Calculated properties

Q: What does r²SCAN give for Bi$_{Ge}$ (site 1 of 6) in Ge$_6$Si (P$\bar{1}$) (site fraction 1/24) (remark: doubtful: it includes the strain energy of another functional's geometry)?
A: The substitution energy E$_{sub}$ is 1.48 eV.

Task: estimate the PBE result for Zn$_{Mg}$ (next to 1 Se and 3 Te) in Mg$_3$SeTe$_2$ (Imm2) (site fraction 1/15) (remark: doubtful: it includes the strain energy of another functional's geometry).
Answer: substitution energy E$_{sub}$ 0.98 eV

Task: estimate the PBE+D3(BJ) result for Ti substituting for Hf in HfPtSe3Te (P3m1) (1 in 4).
Answer: substitution energy E$_{sub}$ 0.80 eV

Task: estimate the PET-MAD-S 1.6 (machine-learned potential) result for Hg$_{Al}$ (next to 4 P) in ordered AlP$_{0.75}$As$_{0.25}$ (Amm2) ((001)-oriented, in-plane biaxial strain of -1.2%, 1 of 16 sites doped).
Answer: substitution energy E$_{sub}$ 2.13 eV

Task: estimate the PET-OMat-S (machine-learned potential) result for Sb substituting for S (next to 3 W) in WNbS2Se2 (P3m1) (1 in 8) (remark: doubtful: it includes the strain energy of another functional's geometry).
Answer: substitution energy E$_{sub}$ 1.94 eV

Q: What does PBE give for Ga$_{Sn}$ in 2H-tin(IV) sulfide (P$\bar{3}$m1) (site fraction 1/9) (remark: doubtful: it includes the strain energy of another functional's geometry)?
A: The substitution energy E$_{sub}$ is 0.54 eV.

Q: What does r²SCAN+rVV10 give for Bi$_{Mn}$ in manganese(II) sulfide (MnS) (I$\bar{4}$m2) (site fraction 1/16) (remark: doubtful: it includes the strain energy of another functional's geometry)?
A: The substitution energy E$_{sub}$ is 3.40 eV.

Task: estimate the PET-OMat-S (machine-learned potential) result for Cu$_{Hg}$ in ZnHgCd$_2$Se$_4$ (P1) (site fraction 1/4).
Answer: substitution energy E$_{sub}$ 0.40 eV

Task: estimate the r²SCAN+D3(BJ) result for Ga$_{Al}$ in alpha-sodium metaaluminate (site fraction 1/16).
Answer: substitution energy E$_{sub}$ 3.10 eV

Q: What does PET-OMAD-S+D3(BJ) (machine-learned potential) give for Cu$_{Mg}$ in SnMgSSe (R3m) (site fraction 1/7)?
A: The substitution energy E$_{sub}$ is 2.68 eV.

Q: What does MACE-MPA-0 (machine-learned potential) give for Ga$_{C}$ in MoCSi (I4mm) (site fraction 1/9)?
A: The substitution energy E$_{sub}$ is -0.84 eV.

Task: estimate the PET-MAD-S 1.6 (machine-learned potential) result for Al$_{Si}$ in stannite-type HgCu$_2$SiTe$_4$ (site fraction 1/4).
Answer: substitution energy E$_{sub}$ -1.24 eV

Task: estimate the PBE result for As$_{Te}$ (site 2 of 4) in a sheet of BiSbSeTe$_2$ (site fraction 1/8).
Answer: substitution energy E$_{sub}$ 1.12 eV

Task: estimate the MACE-MPA-0 (machine-learned potential) result for As$_{Ge}$ (site 6 of 7) in ordered Ge$_{0.875}$Sn$_{0.125}$ (P3m1) (site fraction 1/28).
Answer: substitution energy E$_{sub}$ 0.07 eV

Q: What does LDA give for Ge$_{Si}$ (site 4 of 4) in ordered Sn$_{0.2}$Si$_{0.8}$C (P3m1) (site fraction 1/16) (remark: doubtful: it includes the strain energy of another functional's geometry)?
A: The substitution energy E$_{sub}$ is 1.19 eV.

Task: estimate the MACE-MPA-0 (machine-learned potential) result for Ni$_{Mn}$ in manganese(II) telluride (MnTe) (P6$_3$/mmc) (site fraction 1/18).
Answer: substitution energy E$_{sub}$ 0.16 eV